{"formula": "O_i near the a-HfO2/a-InGa3Zn2O8 interface", "case": "site 1.0 Å deep on the a-InGa3Zn2O8 side of interface 2, coordination 1 Hf + 1 In + 2 O for q = +2, 2 Hf + 1 In for q = -2", "xc": "r2SCAN", "remark": "one site in one model; a metastable level in HSE06; the glass itself may hold the carrier; the defect moves or rebonds away from this site; not converged with the cell's size; the same calculation in HSE06 missed its lab check", "(-1/-2) charge transition level above the VBM of amorphous InGa3Zn2O8 [eV]": 0.74}